Calculated properties

Q: What does PBE0-D4//rev-vdW-DF2 give for solid-state Hf(NO3)4 (molecular crystal, space group P21/c, 4 formula units per primitive cell, hypothetical packing copied from the Ti analogue) (remark: the same calculation in rev-vdW-DF2 missed its lab check on differences between like compounds)?
A: The static sublimation energy (no vibrations) is 72.7 kJ/mol, the sublimation enthalpy at 298 K is 67.3 kJ/mol and the D4 dispersion part of the static sublimation energy is 76.2 kJ/mol.

Task: estimate the rev-vdW-DF2 result for the sublimation 1/2 Ti2(C6H18N4Si)2(NMe2)4(s) → TiC10H30N6Si(g) (C6H18N4Si has SMILES CN(C)[Si]([N-2])(N(C)C)N(C)C) (molecular crystal, space group P-1, 1 formula unit per primitive cell) (remark: this method missed its lab check on differences between like compounds; this functional's sublimation energies depend on the pseudopotentials).
Answer: static sublimation energy (no vibrations) 303.5 kJ/mol and sublimation enthalpy at 298 K 299.4 kJ/mol

Task: estimate the r²SCAN+rVV10//rev-vdW-DF2 result for the sublimation 1/2 Zn2(S2CNEt2)2(Et)2(s) → ZnC7H15NS2(g) (molecular crystal, space group P21/c, 2 formula units per primitive cell) (remark: the same calculation in rev-vdW-DF2 missed its lab check on differences between like compounds).
Answer: static sublimation energy (no vibrations) 131.1 kJ/mol and sublimation enthalpy at 298 K 127.6 kJ/mol

Q: What does PBE0-D4//rev-vdW-DF2 give for the sublimation of solid Nb2I10 to gaseous Nb2I10 (molecular crystal, space group P-1, 1 formula unit per primitive cell) (remark: the same calculation in rev-vdW-DF2 missed its lab check on differences between like compounds)?
A: The static sublimation energy (no vibrations) is 227.3 kJ/mol, the sublimation enthalpy at 298 K is 222.4 kJ/mol and the D4 dispersion part of the static sublimation energy is 237.1 kJ/mol.

Task: estimate the PBE0-D4//rev-vdW-DF2 result for solid In(C5H6ClO2)3 (C5H6ClO2 has SMILES CC(=O)C(Cl)=C(C)[O-]) (molecular crystal, space group C2/c, 2 formula units per primitive cell, hypothetical packing copied from the Fe analogue) (remark: the same calculation in rev-vdW-DF2 missed its lab check on differences between like compounds).
Answer: static sublimation energy (no vibrations) 139.6 kJ/mol, sublimation enthalpy at 298 K (estimated as the static energy minus 2RT) 134.7 kJ/mol and D4 dispersion part of the static sublimation energy 160.6 kJ/mol

Q: What does PBE0-D4//rev-vdW-DF2 give for solid Co(C14H20Si2) (C14H20Si2 has SMILES C[Si](C)(c1ccc[cH-]1)[Si](C)(C)[c-]1cccc1) (molecular crystal, space group P21, 2 formula units per primitive cell) (remark: the same calculation in rev-vdW-DF2 missed its lab check on differences between like compounds)?
A: The static sublimation energy (no vibrations) is 101.5 kJ/mol, the sublimation enthalpy at 298 K (estimated as the static energy minus 2RT) is 96.5 kJ/mol and the D4 dispersion part of the static sublimation energy is 109.1 kJ/mol.

Q: What does PBE0-D4//rev-vdW-DF2 give for the sublimation Sn2(OiPr)2Cl2(s) → Sn2(OiPr)2Cl2(g) (molecular crystal, space group P21/c, 2 formula units per primitive cell) (remark: the same calculation in rev-vdW-DF2 missed its lab check on differences between like compounds; the molecule's bonding changes as it leaves the crystal)?
A: The static sublimation energy (no vibrations) is 134.6 kJ/mol, the sublimation enthalpy at 298 K is 130.0 kJ/mol and the D4 dispersion part of the static sublimation energy is 117.4 kJ/mol.

Task: estimate the r²SCAN-D4//rev-vdW-DF2 result for the sublimation 1/2 Hf2(C6H15NSi)2(NMe2)4(s) → HfC10H27N3Si(g) (C6H15NSi has SMILES CC(C)(C)[Si](C)(C)[N-2]) (molecular crystal, space group P21/c, 2 formula units per primitive cell) (remark: the same calculation in rev-vdW-DF2 missed its lab check on differences between like compounds).
Answer: static sublimation energy (no vibrations) 347.4 kJ/mol and sublimation enthalpy at 298 K (estimated as the static energy minus 2RT) 342.5 kJ/mol